Relaxed structures from a DFT study of gaseous MgCl(NiPr2); name: chloro(diisopropylamido)magnesium

They can include metastable forms and fragments. An ion may have rearranged or come apart. Learned potentials proposed many of the starting structures.

The neutral form of MgCl(NiPr2) (6 C, 1 Cl, 14 H, 1 Mg and 1 N atoms, singlet), relaxed in ωB97X-D3(BJ):
23
pbc="F F F"
Mg 0.436 1.994 1.019
Cl 0.863 3.905 1.993
C -0.673 -0.203 -2.145
C 0.491 0.102 -1.195
C 1.252 1.345 -1.662
N 0.073 0.342 0.174
C -0.626 -0.715 0.882
C 0.195 -2.002 1.022
C -1.002 -0.166 2.26
H -0.317 -0.354 -3.177
H -1.396 0.629 -2.141
H -1.208 -1.116 -1.843
H 1.2 -0.75 -1.249
H 2.126 1.539 -1.011
H 1.634 1.251 -2.689
H 0.587 2.231 -1.649
H -1.575 -0.976 0.369
H 0.443 -2.428 0.038
H 1.142 -1.794 1.548
H -0.359 -2.77 1.586
H -1.56 -0.891 2.871
H -0.089 0.095 2.833
H -1.64 0.733 2.166

The cation of MgCl(NiPr2) (6 C, 1 Cl, 14 H, 1 Mg and 1 N atoms, charge +1, doublet), relaxed in ωB97X-D3(BJ):
23
pbc="F F F"
Mg -1.851 1.275 0.106
Cl -3.637 2.414 0.397
C -0.594 -2.208 0.619
C 0.233 -0.95 0.958
C 0.028 -0.498 2.403
N -0.204 0.098 0.064
C 0.516 0.336 -1.176
C 1.825 1.089 -0.881
C -0.416 1.131 -2.094
H -0.266 -3.031 1.271
H -0.451 -2.52 -0.426
H -1.668 -2.04 0.801
H 1.297 -1.169 0.767
H 0.617 0.403 2.63
H 0.341 -1.292 3.096
H -1.038 -0.291 2.607
H 0.761 -0.642 -1.628
H 2.486 0.508 -0.223
H 2.356 1.268 -1.827
H 1.623 2.063 -0.409
H -0.608 2.15 -1.692
H 0.024 1.307 -3.086
H -1.371 0.6 -2.278

The anion of MgCl(NiPr2) (6 C, 1 Cl, 14 H, 1 Mg and 1 N atoms, charge -1, doublet), relaxed in ωB97X-D3(BJ):
23
pbc="F F F"
Mg -0.897 2.198 1.31
Cl -0.664 4.143 0.067
C -0.684 0.791 -1.916
C 0.291 0.352 -0.811
C 1.614 1.127 -0.932
N -0.297 0.498 0.513
C -0.43 -0.734 1.269
C -1.392 -1.755 0.629
C 0.915 -1.406 1.608
H -0.248 0.671 -2.925
H -0.95 1.853 -1.783
H -1.611 0.197 -1.861
H 0.531 -0.712 -1.006
H 2.331 0.776 -0.172
H 2.074 1.009 -1.931
H 1.436 2.202 -0.762
H -0.885 -0.453 2.24
H -2.377 -1.289 0.469
H -1.02 -2.1 -0.352
H -1.525 -2.648 1.267
H 0.777 -2.299 2.245
H 1.446 -1.728 0.695
H 1.564 -0.693 2.14

The neutral form of Mg(NiPr2) (6 C, 14 H, 1 Mg and 1 N atoms, doublet), relaxed in ωB97X-D3(BJ):
22
pbc="F F F"
Mg 0.339 -2.451 -0.772
C -0.674 -0.174 -2.468
C -0.479 0.408 -1.067
C -1.807 0.983 -0.555
N 0.085 -0.615 -0.194
C 0.445 -0.161 1.145
C 1.545 0.91 1.151
C 0.887 -1.361 1.984
H -1.4 -1.011 -2.446
H -1.069 0.573 -3.173
H 0.282 -0.544 -2.88
H 0.227 1.257 -1.177
H -1.689 1.473 0.423
H -2.551 0.176 -0.441
H -2.21 1.735 -1.253
H -0.439 0.271 1.659
H 1.233 1.818 0.613
H 1.803 1.209 2.181
H 2.454 0.522 0.661
H 1.139 -1.071 3.016
H 1.793 -1.828 1.551
H 0.087 -2.121 2.041

The cation of Mg(NiPr2) (6 C, 14 H, 1 Mg and 1 N atoms, charge +1, singlet), relaxed in ωB97X-D3(BJ):
22
pbc="F F F"
Mg 0.183 -2.167 -0.956
C -0.629 -0.443 -2.395
C -0.461 0.372 -1.102
C -1.791 0.995 -0.68
N 0.102 -0.539 -0.107
C 0.436 -0.082 1.231
C 1.478 1.039 1.22
C 0.929 -1.294 2.018
H -1.375 -1.268 -2.248
H -1.032 0.122 -3.246
H 0.352 -0.835 -2.76
H 0.258 1.18 -1.336
H -1.663 1.596 0.232
H -2.537 0.211 -0.466
H -2.188 1.659 -1.463
H -0.477 0.293 1.734
H 1.111 1.928 0.683
H 1.722 1.354 2.246
H 2.405 0.7 0.729
H 1.179 -1.041 3.058
H 1.848 -1.701 1.553
H 0.151 -2.079 2.053

The anion of Mg(NiPr2) (6 C, 14 H, 1 Mg and 1 N atoms, charge -1, singlet), relaxed in ωB97X-D3(BJ):
22
pbc="F F F"
Mg -2.349 0.606 1.125
C 0.573 1.995 1.434
C 0.739 0.657 0.708
C 1.486 -0.336 1.622
N -0.541 0.14 0.259
C -0.383 -0.747 -0.879
C -0.263 0.021 -2.211
C -1.54 -1.747 -0.968
H 0.1 2.74 0.773
H -0.076 1.88 2.32
H 1.544 2.392 1.782
H 1.411 0.854 -0.161
H 2.501 0.018 1.886
H 0.911 -0.483 2.552
H 1.585 -1.318 1.133
H 0.547 -1.354 -0.778
H -1.206 0.556 -2.413
H -0.046 -0.65 -3.065
H 0.542 0.772 -2.157
H -2.504 -1.219 -1.079
H -1.428 -2.423 -1.835
H -1.601 -2.353 -0.049
